DFT results

Compound & Symmetry & measured & Functional & Enthalpy of formation [eV/atom] \\
\hline
rocksalt yttrium(III) nitride & Fm-3m, cubic & formation enthalpy -71.5 kcal/mol (fcc, 298 K) & DFT-r2SCAN & -2.0 \\
CsBrF & I4/mmm & - & r2SCAN+rVV10 & -2.0 \\